Computed values

1. substitutional Sn at the Al site of the Σ5 (310)[001] symmetric tilt grain boundary in CsCl-type NiAl, substituting for Al 1.9 Å from the boundary plane, one solute atom per 0.78 nm²: r2SCAN meta-GGA (remark: not checked against measurements) segregation energy E_seg (zero: solute substituting in bulk NiAl, negative: bound) -0.54 eV